Computed values

Compound	System	Theory	Remark	Result
hydrogen-passivated silicon (110) surface outside the reaction site	reaction PH3(g) → PH2* + H* (dissociative adsorption) at two bonded surface atoms (bare Si and bare Si), slab model with a 1.25 nm² lateral cell	RPBE//r2SCAN+rVV10	r2SCAN+rVV10 missed its lab check on barriers	activation barrier (from the adsorbed state) 0.55 eV; transition-state energy (relative to the separated reactants) 0.08 eV; reverse barrier 1.82 eV
methyl-terminated amorphous SiO₂ with residual OH (2.8 Si-CH₃ and 1.4 OH per nm²), a model of SiOCH	reaction O-H* + Ru(dmbd)(CO)3 → O-Ru(CO)3(dmbd·H)* (Ru(dmbd)(CO)3 = tricarbonyl(2,3-dimethylbutadiene)ruthenium), 1.45 nm² of surface per supercell	HSE06-D3(BJ)//r2SCAN+rVV10	r2SCAN+rVV10 missed its lab check on barriers; a lower path may exist; one patch of a glass that a learned potential made; the slab may have a lower form	activation barrier (from the adsorbed state) 1.28 eV; transition-state energy (relative to the separated reactants) 0.51 eV